{"compound": "rutile O2Ti", "space_group": "No. 136", "system": "substitutional Sc impurity at the Ti site", "method": "HSE06", "displacement of the Sc atom from the lattice site (charge +1) [Å]": 0.13}